* Na2Cu2ZrS4 [C2/m], (001) surface, 19.5 Å film: mBEEF (remark: doubtful: it includes the strain energy of another functional's geometry) E_surf 0.30 J m-2
* YbPb (110) [P4/mmm], 7.5 Å thick layer: r2SCAN+SOC (remark: doubtful: it includes the strain energy of another functional's geometry) E_surf 0.61 J m-2
* VBiO3 (100) [Pnma], 8.4 Å thick layer: DFT-PBEsol E_surf 0.93 J m-2
* Zr2Si (10-10) [P-62m], 19.0 Å thick layer: AM05 (remark: doubtful: it includes the strain energy of another functional's geometry) E_surf 2.18 J m-2
* Zr4Al [I4/m], (110) surface, 19.8 Å film: EAM (force field) E_surf 1.63 J m-2
* Y8InSe4 (101) [I4/m], 11.3 Å thick layer: PET-OMat-S (machine-learned potential) E_surf 0.86 J m-2
* CaNiSb2 (100) [P4/nmm], 6.5 Å thick layer: r2SCAN+rVV10 E_surf 0.95 J m-2
* Rb2LiAs (010) [Cmcm], 12.3 Å thick layer: rMS-RPBEl (remark: doubtful: it includes the strain energy of another functional's geometry) E_surf 0.46 J m-2
* Mg3Se2Te (010) [Cc], 13.0 Å thick layer: DFT (LDA) (remark: doubtful: it includes the strain energy of another functional's geometry) E_surf 0.54 J m-2
* Pt3Ga (101) [I4/mcm], 9.0 Å thick layer: DFT-PBEsol E_surf 1.79 J m-2
* Mo4GaGeC2 (11-20) [P-6m2], 6.2 Å thick layer: DFT (LDA) (remark: doubtful: it includes the strain energy of another functional's geometry) E_surf 2.62 J m-2
* YSc2S3 (10-10) [P-3m1], 12.9 Å thick layer: DFT-r2SCAN E_surf 1.21 J m-2
* K2CuNbS4 (100) [Fddd], 6.9 Å thick layer: DFT-r2SCAN E_surf 1.08 J m-2
* MgNi4Ga3 (10-10) [R-3m], 4.7 Å thick layer: r2SCAN+rVV10 (remark: doubtful: the cells may differ in a second way, such as a distortion that only some of them made, so their differences needn't come from the stated change) E_surf 1.60 J m-2
* AuCu2Zn (110) [Pmm2], 4.3 Å thick layer: vdW-DF-C09 (remark: doubtful: it includes the strain energy of another functional's geometry) E_surf 1.69 J m-2
* RbCdInCl6 (11-20) [P312], 10.0 Å thick layer: r2SCAN+SOC (remark: doubtful: it includes the strain energy of another functional's geometry) E_surf 0.21 J m-2
* BaPdGe3 (100) [I4mm], 9.1 Å thick layer: HSE12s (remark: doubtful: it includes the strain energy of another functional's geometry) E_surf 0.73 J m-2
* LaPtInGa2 (100) [P4/nmm], 8.8 Å thick layer: DFT-HSE06 (remark: doubtful: it includes the strain energy of another functional's geometry) E_surf 1.07 J m-2
* Pd2Au2Ag3 (100) [C2/m], 8.8 Å thick layer: DFT-HSE06 (remark: doubtful: it includes the strain energy of another functional's geometry) E_surf 1.23 J m-2
* Sc4ZrRh5 (101) [P4/mmm], 12.4 Å thick layer: DFT-r2SCAN E_surf 2.13 J m-2
* Mg6Pt5Ag (001) [P2/m], 6.8 Å thick layer: HISS (remark: doubtful: it includes the strain energy of another functional's geometry) E_surf 1.29 J m-2
* Au2Al [I41/amd], (001) surface, 22.8 Å film: PET-OMAD-S (machine-learned potential) E_surf 0.71 J m-2
* ZrMo4 (100) [I4/m], 14.3 Å thick layer: r2SCAN+rVV10 E_surf 3.00 J m-2
* W4Rh5Zn [P4/mmm], (110) surface, 7.8 Å film: DFT-PBEsol E_surf 3.21 J m-2
* IrNi3 [P4/mmm], (110) surface, 7.3 Å film: DFT (LDA) (remark: doubtful: it includes the strain energy of another functional's geometry) E_surf 3.31 J m-2
* MgZrAg (101) [P4/nmm], 12.6 Å thick layer: optB88-vdW (remark: doubtful: it includes the strain energy of another functional's geometry) E_surf 1.51 J m-2
* CaAuBiSe3 (001) [P2_1/m], 9.5 Å thick layer: PET-OMat-S (machine-learned potential) E_surf 0.21 J m-2
* FePdNi4 [C2/m], (110) surface, 12.8 Å film: DFT (LDA) (remark: doubtful: it includes the strain energy of another functional's geometry) E_surf 3.11 J m-2
* SrFeN2 (001) [P2_1/c], 12.3 Å thick layer: PET-OMat-S (machine-learned potential) E_surf 0.88 J m-2
* CaAuAl2 (001) [Cmcm], 7.0 Å thick layer: HSEsol (remark: doubtful: it includes the strain energy of another functional's geometry) E_surf 1.43 J m-2
* Nb2Co2GaSb (110) [I-42d], 8.2 Å thick layer: SevenNet-l3i5+D3(BJ) (machine-learned potential) E_surf 2.13 J m-2
* TaNb6Mo2 [C2/m], (100) surface, 9.7 Å film: PET-OMat-S (machine-learned potential) E_surf 2.62 J m-2